Q: What does DFT (r2SCAN) give for Fe4Hf3Sn4Ta (P-43m, no. 215)?
A: The ρ is 10.02 g/cm³, the energy above the convex hull of competing phases is 121 meV/atom, the E_coh per atom is 5.00 eV per atom and the total density of states (TDOS) at EF is 0.30 per eV per atom.

Q: What does r2SCAN+rVV10 give for BaS4W (I4_1/acd, no. 142)?
A: The ρ is 4.07 g/cm³, the energy above the convex hull of competing phases is 42 meV/atom and the E_coh per atom is 5.09 eV per atom.

Q: What does DFT (r2SCAN) give for O15Zr8 (Pmm2, no. 25)?
A: The ρ is 5.97 g/cm³, the energy above the convex hull of competing phases is 59 meV/atom and the E_coh per atom is 7.44 eV per atom.

Task: estimate the DFT (r2SCAN) result for Co31Cu6Ge2Pt9 (Cm, no. 8).
Answer: ρ 11.90 g/cm³, energy above the convex hull of competing phases 49 meV/atom, E_coh per atom 4.83 eV per atom and total density of states (TDOS) at EF 0.46 per eV per atom

Q: What does DFT (r2SCAN) give for Na3LiSi3B9 (R-3m)?
A: The ρ is 2.10 g/cm³, the energy above the convex hull of competing phases is 27 meV/atom and the E_coh per atom is 4.80 eV per atom.

Task: estimate the DFT (r2SCAN) result for Al3Ba4FN2O17SiSr4Y4 (P1, no. 1).
Answer: ρ 5.51 g/cm³, energy above the convex hull of competing phases 51 meV/atom and E_coh per atom 6.12 eV per atom

Q: What does r2SCAN+D4 give for LiOH·H2O (Ima2, no. 46)?
A: The ρ is 1.56 g/cm³ and the energy above the convex hull of competing phases is 19 meV/atom.
In experiments on LiOH(H2O) (monoclinic, C2/m), the density is 1.51 g/cm³.

Task: estimate the DFT (r2SCAN) result for AsGaNi5 (P4/mmm, no. 123).
Answer: ρ 8.73 g/cm³, energy above the convex hull of competing phases -18 meV/atom, E_coh per atom 4.42 eV per atom and total density of states (TDOS) at EF 0.15 per eV per atom

Task: estimate the DFT (r2SCAN) result for NaS4SiSr4 (P-42m, no. 111).
Answer: ρ 3.25 g/cm³, energy above the convex hull of competing phases 42 meV/atom and E_coh per atom 4.42 eV per atom

Q: What does r2SCAN+rVV10 give for AgHfInS4 (P2/m, no. 10)?
A: The ρ is 5.73 g/cm³, the energy above the convex hull of competing phases is 51 meV/atom and the E_coh per atom is 4.58 eV per atom.

Q: What does r2SCAN+rVV10 give for Ba32Ga12O (P-1, no. 2)?
A: The ρ is 4.68 g/cm³, the energy above the convex hull of competing phases is 24 meV/atom, the E_coh per atom is 2.84 eV per atom and the total density of states (TDOS) at EF is 0.59 per eV per atom.

Q: What does DFT (r2SCAN) give for Al4Ir2Mn (R-3m, no. 166)?
A: The ρ is 8.71 g/cm³, the energy above the convex hull of competing phases is -63 meV/atom, the E_coh per atom is 5.40 eV per atom and the total density of states (TDOS) at EF is 0.26 per eV per atom.

Task: estimate the DFT (r2SCAN) result for Al2GaN3 (I-4m2, no. 119).
Answer: ρ 4.27 g/cm³, energy above the convex hull of competing phases 20 meV/atom and E_coh per atom 5.35 eV per atom

Q: What does DFT (r2SCAN) give for C2LiS2TaTiZr (R3m, no. 160)?
A: The ρ is 6.34 g/cm³, the energy above the convex hull of competing phases is 55 meV/atom, the E_coh per atom is 6.40 eV per atom and the total density of states (TDOS) at EF is 0.18 per eV per atom.

Task: estimate the DFT (r2SCAN) result for Dy3Se6Y (R3, no. 146).
Answer: ρ 6.08 g/cm³ and energy above the convex hull of competing phases 31 meV/atom

Task: estimate the DFT (r2SCAN) result for tau4-Al3FeSi2 (Pbcn, no. 60).
Answer: ρ 3.75 g/cm³, energy above the convex hull of competing phases 16 meV/atom, E_coh per atom 4.28 eV per atom and total density of states (TDOS) at EF 0.29 per eV per atom